DFT results

Calculations on GdPt₂Sn [P6₃/mmc, hexagonal] with DFT-r2SCAN yield a colour CIELAB (L*) of 69, a colour CIELAB (a*) of 7, a colour CIELAB (b*) of 4 and a colour CIELAB (C*) of 8.
Calculations on Al₃Ca₃Ge₂Ni [P6̄2m, hexagonal] with DFT-r2SCAN yield a mean interband ε2 from 800 to 2500 nm of 20.
Calculations on Ga₃GeMn₄Rh₈ [R3̄m, rhombohedral] with DFT-r2SCAN yield a net magnetic moment of 1.12 μB per atom.
With DFT-r2SCAN, we obtain for AuOTiZr₂ [P4/mmm, tetragonal] a net magnetic moment of 0.00 μB per atom.
With DFT-r2SCAN, we obtain for Ce2CoZrS5 [Cmc21] a formation energy of -1.91 eV per atom.
With DFT-r2SCAN, we obtain for Ni3Ir [Pmmn] a magnetisation of 0.86 T and a spin polarisation at Fermi level of -64 %.
Calculations on Ba₄I₄Pd [C2/m, monoclinic] with r²SCAN+rVV10 yield a nearest neighbours (Ba–Pd) of 2.95 Å and a nearest neighbours (Ba–I) of 3.50 Å.
With r²SCAN+rVV10, we obtain for BaCaSb₂Sn [Cmc2₁, orthorhombic] a volume of 34.9 Å³ per atom.
Calculations on Al₂RhY [Cmcm, orthorhombic] with DFT-r2SCAN yield an interband ε2 (3 eV) of 12 and an interband ε2 (5 eV) of 7.3.
With DFT-r2SCAN, we obtain for LiCm2RuO6 [P21/c] a mean electron effective mass of 1.90 electron masses.
Calculations on C₂FeMnSc [I4̄m2, tetragonal] with DFT-r2SCAN yield a states at the Fermi level of 0.33 per eV per atom.
With DFT-HSE06, we obtain for K₂ZnCl₄ (potassium tetrachlorozincate) [Pnma, orthorhombic] a calculated least direct gap of 5.96 eV and a calculated band gap with spin-orbit coupling of 5.96 eV.
With DFT-r2SCAN, we obtain for Y4MgRh [F-43m] a field gradient Vzz (Mg) of -0.18 ×10²¹ V/m², a field gradient's asymmetry (Mg) of 0.00, a quadrupole coupling size (Mg) of 0.844 MHz, a highest NQR line (Mg) of 0.253 MHz, a field gradient Vzz (Rh) of 11.3 ×10²¹ V/m² and a field gradient's asymmetry (Rh) of 0.00.
With DFT-r2SCAN, we obtain for IrNiZr₂ [P2₁/m, monoclinic] a nearest neighbours (Zr–Ni) of 2.69 Å and a nearest neighbours (Zr–Ir) of 2.72 Å.
Calculations on BaCu₂Pd [R3m, rhombohedral] with DFT-r2SCAN yield a width of hyperbolic range of 0.00 eV and a mean interband ε2 from 800 to 2500 nm of 18.
With r²SCAN+rVV10, we obtain for BaO₂Pb₂Te [P2₁/m, monoclinic] a field gradient Vzz (Ba) of 5.67 ×10²¹ V/m², a field gradient's asymmetry (Ba) of 0.02, a quadrupole coupling size (Ba) of 32.4 MHz, a highest NQR line (Ba) of 16.2 MHz, a field gradient Vzz (O) of 6.05 ×10²¹ V/m² and a field gradient's asymmetry (O) of 0.73.
With DFT-r2SCAN, we obtain for AuBaMg₁₁ [C2/m, monoclinic] a states at the Fermi level per eV per atom of its element (Ba 5d) of 1.35 and a states at the Fermi level per eV per atom of its element (Au 5d) of 0.050.
With DFT-r2SCAN, we obtain for Cs₂F₈KPb [P2/m, monoclinic] an electron mass (along c) of 25 m_e.
Calculations on MgNYZr₂ [P4/mmm, tetragonal] with DFT-r2SCAN yield an interband ε2 (3 eV) of 13 and an interband ε2 (5 eV) of 4.4.
With r²SCAN+rVV10, we obtain for C20H20AsF6O4S8 [P-1] an absorption of a small sphere in water (400 to 700 nm) of 4.5 μm²/μm³ and an absorption of a small sphere in water (700 to 1350 nm) of 3.0 μm²/μm³.
Calculations on Ni₃O₈ [R3̄, rhombohedral] with r²SCAN+U yield a log moment slope with log volume of 0.82 and a hydrostatic bulk modulus of 124 GPa.
With DFT-r2SCAN, we obtain for Ruddlesden-Popper Ba2ZrO4 [I4/mmm] a bulk modulus of 117 GPa.
With r²SCAN+rVV10, we obtain for NpPtRbS₃ [Cmcm, orthorhombic] a calculated band gap with spin-orbit coupling of 0.00 eV.
Calculations on CdF₆GaNa [P3̄1c, trigonal] with DFT-r2SCAN yield a calculated band gap of 5.26 eV.
With DFT-r2SCAN, we obtain for Zr3Nb2Ir3 [P63/mcm] a nearest neighbours (Nb–Nb) of 2.64 Å, a nearest neighbours (Nb–Ir) of 2.78 Å and a nearest neighbours (Zr–Ir) of 2.80 Å.
With r²SCAN+rVV10, we obtain for La5BiAs4 [R-3m] a volume of 30.7 Å³ per atom.
Calculations on K₂Cr₂O₇ (potassium dichromate) [C2/c, monoclinic] with r²SCAN shifted to the HSE06 gap yield a refractive index at long wavelengths of 1.91, an electronic permittivity of 3.64, a refractive index at 589 nm of 1.98, a birefringence at long wavelengths of 0.086, a birefringence at 589 nm of 0.092 and a Abbe number of 18. In the lab, K2Cr2O7 (P-1) shows a refractive index of 1.738 (at 589 nm, biaxial crystal).
Calculations on AgSScSe [R3m, rhombohedral] with DFT-r2SCAN yield a field gradient Vzz (Ag) of -8.86 ×10²¹ V/m², a field gradient's asymmetry (Ag) of 0.00, a field gradient Vzz (Sc) of 0.51 ×10²¹ V/m², a field gradient's asymmetry (Sc) of 0.00, a quadrupole coupling size (Sc) of 2.70 MHz and a highest NQR line (Sc) of 0.579 MHz.
With DFT-r2SCAN, we obtain for In₈Sn [I4/mmm, tetragonal] an electrons per atom (filled shells, Sn 5p) of 2.3 and a band centre from the Fermi level (filled shells, Sn 5p) of -3.07 eV.
With DFT-r2SCAN, we obtain for In₂LaSc [P4/mmm, tetragonal] a bulk modulus of 58 GPa.
With r²SCAN+rVV10 shifted to the HSE06 gap, we obtain for C3H15Mo3N3S4 [P-1] a refractive index at 589 nm (at 8° from c) of 2.39, a refractive index at 589 nm (at 36° from b) of 2.43 and a refractive index at 589 nm (at 40° from a) of 2.43.
Calculations on Ca₂Ge₂Pd [C2/m, monoclinic] with DFT-r2SCAN yield a reflectance (450 nm) of 45 %, a reflectance (550 nm) of 42 %, a reflectance (633 nm) of 39 % and a reflectance (650 nm) of 39 %.